First-principles data

compound; symmetry; system; method; remark; result
bare Cu(111) versus methylated amorphous SiO2 (SiOCH model) with 2.8 Si-CH3 per nm² and 1.4 OH per nm²; -; "initial uptake of bis(cyclopentadienyl)ruthenium after the inhibitor acetylacetone (enol) (100 Pa; a layer with a one-molecule gap in each cell wherever it stays), precursor at 10 Pa"; transition-state theory on r2SCAN+rVV10 (no better than guessing on published processes); "this method missed its lab check on sticking probabilities; first steps on ideal surfaces, not a film's selectivity; one patch of a glass that a learned potential made; the slab may have a lower form; this approach missed its lab check on selectivity; uptake on Cu(111) is rough; uptake on SiOCH may be too low"; "log10 of the uptake rate on Cu(111) over that on SiOCH (150 °C) 16.9; log10 of the uptake rate on Cu(111) over that on SiOCH (250 °C) 12.9; log10 of the uptake rate on Cu(111) over that on SiOCH (350 °C) 10.2"
a single C adatom on Mo(110); -; -; r2SCAN+rVV10; -; "distance to the nearest Mo atom (at the easiest hop's saddle) 1.92 Å; height above the clean surface's outermost atom (at the easiest hop's saddle) 1.28 Å; Bader charge (at the easiest hop's saddle) -1.06 e; magnitude of its Hirshfeld spin moment (at the easiest hop's saddle) 0.00 μB"
the reaction TiBr2* + H* → TiBr* + HBr* on Si-terminated TiSi(210) (axes b < c < a); -; -; harmonic transition-state theory on optB88-vdW//rev-vdW-DF2; "the same calculation in rev-vdW-DF2 missed its lab check on barriers; the saddle is mainly another motion than the bond's breaking"; "log10 of the forward rate constant in s⁻¹ (200 °C, per site at unit coverages) -12.8; log10 of the forward rate constant in s⁻¹ (300 °C, per site at unit coverages) -8.0; log10 of the forward rate constant in s⁻¹ (400 °C, per site at unit coverages) -4.6; log10 of the backward rate constant in s⁻¹ (300 °C, per site at unit coverages) 11.3"
Si-Br bond breaking in SiH3-Br (etch species: OH⁻, solvent: water); -; 3 further explicit waters, etchant at 1 mol/L, direct path with no adduct; B3LYP-D4/C-PCM; "this method missed its lab check; rough, as its top isn't a saddle"; Gibbs energy rise at 25 °C (between the two points that set ωB97M-V's barrier) 34.3 kJ/mol
amorphous 1:1:4 indium-gallium-zinc oxide; -; "O atom (bonded to 1 In and 3 Zn; 3.52 Å from the defect) at an O vacancy (charge +2; the missing O was bonded to 1 In and 3 Zn; nearest metals In at 2.0 Å, Zn at 2.4 Å, Zn at 2.4 Å, Zn at 2.5 Å and Zn at 3.1 Å)"; HSE06 on r2SCAN geometries; "such values missed their lab check; a learned potential made the glass"; quadrupole coupling C_Q of ¹⁷O 1.40 MHz
wurtzite zinc oxide; -; Va(Zn)-H(i) pair, charge 0, spin 1/2, about C1 symmetry, nucleus: Zn with 4 O at 1.94 to 2.00 Å, 2.0 Å from the atom with the most spin, the higher in isotropic coupling's size of 2 such; HSE06; -; "quadrupole coupling eQVzz/h of ⁶⁷Zn 17.4 MHz; field-gradient asymmetry η 0.29; net spin on the atom (in its Voronoi cell) 0.006 electrons; net s spin on the atom (in its PAW sphere) -0.005 electrons; net p spin on the atom (in its PAW sphere) -0.006 electrons; net d spin on the atom (in its PAW sphere) 0.017 electrons"
single In interstitial in borosilicate glass containing four B per 15 Si atoms; -; charge +3, Fermi level at mid-gap, mean over cells' lowest sites; r2SCAN+rVV10 on r2SCAN geometries; "not checked against measurements; the glass is a bond-switching model"; "solution energy (against bulk In) 7.12 eV; solution energy (against a free In atom) 4.47 eV"
amorphous 10:1:1 indium-gallium-zinc oxide; -; "O atom (bonded to 4 In; 3.16 Å from the defect) at an O vacancy holding two H (charge +2; as one H on metal and a hydroxyl; the missing O was bonded to 3 In and 1 Zn; nearest metals In at 1.9 Å, In at 2.3 Å, Zn at 2.6 Å, In at 2.8 Å and In at 3.4 Å)"; HSE06 on r2SCAN geometries; "such values missed their lab check; a learned potential made the glass"; quadrupole coupling C_Q of ¹⁷O -1.33 MHz
[Ru(C6H6NO6)(H2O)2]⁰(aq); -; "octahedral, doublet, ligand bound by 1 amine N and 3 carboxyl O; ligand, in any protonation state: nitrilotriacetate"; ωB97M-V/SMD//B3LYP-D4 with no outer waters; -; "intrinsic atomic orbital charge on Ru 1.28 e; intrinsic atomic orbital charge on the nitrilotriacetate ligand -1.65 e; mean intrinsic atomic orbital charge per water ligand 0.18 e; intrinsic atomic orbital charge on the most positive H 0.444 e; spin population on Ru 0.90"
free-standing ZrO2 slab (parent phase: polar orthorhombic Pca21, orientation: (110), cation layers: 8); -; polar axis c, at -1.5% biaxial strain, bare; r2SCAN+rVV10; not checked against measurements; "polar displacement in the film's middle as a share of the bulk's (along the bulk's direction) 95 %; polar displacement of the cations relative to the anions in the film's middle (in-plane magnitude) 0.291 Å; polar displacement of the cations relative to the anions in the film's middle (out-of-plane magnitude) 0.000 Å"
RuAl; Pm-3m; interstitial S, under 1 bar of S2, if no compound forms; r2SCAN; not checked against measurements; "log10 of the solubility in S atoms per host atom (100 °C) -35.3; log10 of the solubility in S atoms per host atom (400 °C) -21.8; log10 of the solubility in S atoms per host atom (800 °C) -15.6"
rhodium silicide; P213; 0.2 at.% excess Rh; PBEsol + dilute-defect thermodynamics; the same calculation in r2SCAN missed its lab check on diffusion in compounds; "effective activation energy at 300 °C of diffusion by the Rh vacancy, formation plus migration 5.17 eV; effective activation energy at 300 °C of diffusion by the Si vacancy, formation plus migration 1.14 eV; effective activation energy at 300 °C of diffusion by the Rh antisite-vacancy pair, formation plus migration 1.13 eV; effective activation energy at 300 °C of diffusion by the Rh interstitial, formation plus migration 4.39 eV; effective activation energy at 300 °C of diffusion by the Si interstitial, formation plus migration 6.79 eV"
zinc-blende gallium arsenide; -; Si(Ga)-Va(As) pair, net spin 0 μB at charge 0 and 1 μB at charge -1; r2SCAN; "the same atoms are lower as another defect; such values missed their lab check"; "relaxation energy (charge 0, from the geometry of charge -1) 0.30 eV; relaxation energy (charge -1, from the geometry of charge 0) 0.47 eV"
alpha-quartz SiO2; P3221; Cu on Si's site; r2SCAN; -; "distance from the Cu atom to its nearest neighbour, O (charge +1) 1.80 Å; displacement of the Cu atom from the lattice site (charge +1) 0.04 Å; distance from the Cu atom to its nearest neighbour, O (charge -1) 1.82 Å; displacement of the Cu atom from the lattice site (charge -1) 0.21 Å; distance from the Cu atom to its nearest neighbour, O (charge -2) 1.86 Å; displacement of the Cu atom from the lattice site (charge -2) 0.30 Å"
Al; Fm-3m; W-O pair (W on Al's site and interstitial O), 108-site supercell, 4.31 Å apart, sharing 1 host neighbour, O beside 4 Al; r2SCAN; -; shortest O-Al distance 1.86 Å
cleavage of the HCHO–H bond in gas-phase CH2OH; -; parent molecule: hydroxymethyl radical; CCSD(T)//ωB97X-D3(BJ); not checked against measurements; bond dissociation energy at 0 K 1.21 eV
gas-phase reaction NHCHCHNH → NHCHCN + H2; -; -; CCSD(T)//PBE0-D3(BJ); not checked against measurements; reaction enthalpy at 298 K 65.9 kJ/mol
a-Al2O3 on a-SiO2; -; "Si atom (bonded to 4 O at 1.59 to 1.77 Å; 3.3 Å from the defect's centre; 2.0 Å into the amorphous SiO2 from the interface) at an O vacancy (charge +2; 1.2 Å into the amorphous Al2O3 from the interface) in a stack"; HSE06 ΔSCF; "atoms' shifts narrowly missed their lab check; one small model of the interface; includes a wider rearrangement of the stack; the frozen core made Si's shifts 12% too large in test molecules"; core-level Si 2p binding-energy shift (relative to the mean line inside the amorphous SiO2 without the defect) 2.18 eV
CH3N(CH)CH2 on Ir(111); -; -; rev-vdW-DF2; -; "net Bader charge on the adsorbate -0.23 e; work function change on adsorption (one adsorbate per 1.03 nm²) -1.05 eV; highest harmonic wavenumber of the adsorbate 3041 cm-1"
gaseous HfCl4(C2H4); -; name: tetrachloro(ethylene)hafnium; PBE0-D3(BJ)//ωB97X-D3(BJ); not checked against measurements; "vertical ionization energy 10.45 eV; vertical electron affinity 0.84 eV; adiabatic electron affinity 2.03 eV; anion vertical detachment energy 3.32 eV"
aqueous cleavage of the Si-F bond of SiF3-F by HO2⁻ (keeping its O-O bond); -; 3 further explicit waters, etchant at 1 mol/L, an alternative to the lowest path found, associative path; DLPNO-CCSD(T)/CBS//B3LYP-D4 plus ωB97M-V/SMD solvation; "this method missed its lab check; rough, as a constrained structure stands in for a saddle"; Gibbs energy barrier at 25 °C (largest rise from the reactants or any minimum reached first) 79.9 kJ/mol
single Cl-for-O substitution in amorphous-phase InGaZnO4; -; at an O site originally bonded to Ga at 1.82 Å, Zn at 2.01 Å, In at 2.11 Å, Fermi level at the conduction band minimum, against ½Cl2 and ½O2; HSE06; "a learned potential made the glass; not checked against measurements; one site in one model"; formation energy (charge +1) 1.90 eV
restructured a-Si3N4 with NH2 and NH groups after adsorption of 5.2 HF molecules per nm²; -; removal of one surface atom as NH3(g), 1.16 nm² cell; RPBE//r2SCAN+rVV10; "not checked against measurements; a rebuilt layer, which a real surface needn't reach; an upper bound; one patch of a glass that a learned potential made"; removal energy (at the easiest site found, with any ligands taken from the surface) 0.11 eV
4H-silicon carbide; -; H(C) center, 4H polytype, quasi-cubic (k) C site, charge +1, H relaxed off the site, no free-carrier scattering, 1e20 defects/cm³, averaged over directions; PBEsol (partly with r2SCAN force constants) + T-matrix and Boltzmann transport; "the same calculation in r2SCAN missed its lab check on dopants that give free carriers; the defect's scattering is probably a little low; from a small supercell, whose images affect the defect strongly; rough, as an atom is too loosely held to be harmonic"; lattice thermal conductivity at 300 K (with only the defect's force-constant change) 113 W/(m K)